First-principles data

Calculations on gas-phase ligand exchange between MoF6 and AlCl3 to form MoClF5 and AlCl2F with PBE0-D3(BJ)//ωB97X-D3(BJ) (ωB97X-V for some structures) (remark: not checked against measurements) yield a 298 K enthalpy of the transition structure for elementary step 1 of 2 on the singlet PES relative to infinitely separated reactants of -21.5 kJ/mol.
Calculations on the gas-phase ligand exchange Ir(acac)(CO)2 + AlH3 → IrH(CO)2 + AlH2(acac) (acac: acetylacetonate) with ωB97M-V//ωB97X-D3(BJ) (remark: not checked against measurements; part of the path wasn't followed, so the barrier may be higher) yield a 298 K enthalpy of the transition structure for elementary step 2 of 2 on the singlet PES relative to infinitely separated reactants of -133.3 kJ/mol.
With PW6B95-D3(BJ)//ωB97X-D3(BJ), we obtain for the homogeneous gas-phase ligand metathesis Co(CH$_2$CHCH$_2$)(CO)$_3$ + SiH$_3$N(CH$_3$)$_2$ → Co(N(CH$_3$)$_2$)(CO)$_3$ + SiH$_3$CH$_2$CHCH$_2$ (remark: not checked against measurements; part of the path wasn't followed, so the barrier may be higher) an enthalpy of activation at 298 K measured from the separated reactants along the singlet path of 172.5 kJ/mol.
Calculations on the exchange reaction WOF$_4$(g) + AlH$_3$(g) → WH(O)F$_3$(g) + AlH$_2$F(g) with r2SCAN-D4//ωB97X-D3(BJ) (remark: not checked against measurements) yield a 298 K enthalpy of the transition structure for elementary step 2 of 2 on the singlet PES relative to infinitely separated reactants of -88.2 kJ/mol.
With CCSD(T)//ωB97X-D3(BJ), we obtain for the reaction of MoO$_2$I$_2$ with N$_2$H$_4$ to form MoO$_2$(NH$_2$NH)I and HI in the gas phase (remark: the same calculation in ωB97M-V missed its lab check on activation energies; its basis overbinds saddles with such heavy atoms, so the barrier is probably too low) a 298 K enthalpy of the transition structure for elementary step 2 of 2 on the singlet PES relative to infinitely separated reactants of 3.5 kJ/mol.
With PW6B95-D3(BJ)//ωB97X-D3(BJ), we obtain for the gas-phase silylation reaction Rh(CH$_2$CHCH$_2$)(CO)$_2$ + SiH$_4$ → Rh(SiH$_3$)(CO)$_2$ + CH$_3$CHCH$_2$ (remark: not checked against measurements) a 298 K enthalpy of the transition structure for elementary step 1 of 2 on the singlet PES relative to infinitely separated reactants of 29.9 kJ/mol.
Calculations on gas-phase ligand exchange between BBr3 and AlCl3 to form BBr2Cl and AlBrCl2 with PW6B95-D3(BJ)//ωB97X-D3(BJ) (remark: not checked against measurements) yield a 298 K enthalpy of the transition structure for elementary step 1 of 2 on the singlet PES relative to infinitely separated reactants of -27.3 kJ/mol.
Calculations on the gas-phase ligand exchange Rh(acac)3 + BH3 → RhH(acac)2 + BH2OC(CH3)(CHC(CH3)(O)) (acac: acetylacetonate) with PW6B95-D3(BJ)//ωB97X-D3(BJ) (remark: not checked against measurements) yield a 298 K enthalpy of the transition structure for elementary step 2 of 2 on the singlet PES relative to infinitely separated reactants of -30.3 kJ/mol.
With ωB97M-V//ωB97X-D3(BJ), we obtain for the Rh(CH$_2$CHCH$_2$)$_3$ + SiH$_3$N(CH$_3$)$_2$ → Rh(CH$_2$CHCH$_2$)$_2$(N(CH$_3$)$_2$) + SiH$_3$CH$_2$CHCH$_2$ ligand-transfer reaction in the gas phase (remark: not checked against measurements) a 298 K enthalpy of the transition structure for elementary step 1 of 2 on the singlet PES relative to infinitely separated reactants of 119.1 kJ/mol.
With ωB97M-V//ωB97X-D3(BJ), we obtain for the gas-phase reaction Si(OCH3)3(CH2CH2CH3) + Si(NH2)4 → Si(NH2)(OCH3)2(CH2CH2CH3) + Si(NH2)3(OCH3) (second reactant: a molecular model of an amino group; surface modeled: silicon nitride) (remark: not checked against measurements; a lower saddle may exist) a 298 K enthalpy of the transition structure for elementary step 1 of 2 on the singlet PES relative to infinitely separated reactants of 66.7 kJ/mol.
With r2SCAN-D4//ωB97X-D3(BJ), we obtain for the gas-phase reaction of Ir(acac)(CO)$_2$ with BH$_3$ to give IrH(CO)$_2$ and BH$_2$OC(CH$_3$)(CHC(CH$_3$)(O)) by ligand exchange (acac: acetylacetonate) (remark: not checked against measurements) a 298 K enthalpy of the transition structure for elementary step 1 of 2 on the singlet PES relative to infinitely separated reactants of -24.4 kJ/mol.
With ωB97M-V//ωB97X-D3(BJ), we obtain for the exchange reaction SiCl$_4$(g) + AlH(CH$_3$)$_2$(g) → SiHCl$_3$(g) + Al(CH$_3$)$_2$Cl(g) (remark: not checked against measurements) a 298 K enthalpy of the transition structure for elementary step 1 of 2 on the singlet PES relative to infinitely separated reactants of -1.6 kJ/mol.